r²SCAN run on SrNi2C2 (Pm, monoclinic) finished: formation energy per atom = -0.10 eV atom⁻¹